SevenNet-l3i5 (machine-learned potential) run on monoclinic Mg2N4SiSn [C2, no. 5], +3.6% biaxial strain parallel to (001) finished: average volume per atom = 13.0 Å³ per atom
DFT (PBEsol) run on Pb2ZrSnO6 [I4/m] finished: average volume per atom = 13.7 Å³ per atom